Computed values

In dangling bond (backed by two P and one O) with Ge in place of the In near the interface of Al2O3 on In-terminated InP(001), 0.4 Å inside InP from interface 1, the cation-terminated top InP (001) surface capped by Al2O3 | HISS (remark: one site in one model; includes a wider rearrangement of the stack; a hybrid's energy for a metal is a doubtful reference; not checked against measurements) | passivation reaction energy (negative if exothermic) exchanging atoms with Ge and tetragonal In (Fermi level at mid-gap of InP): 1.01 eV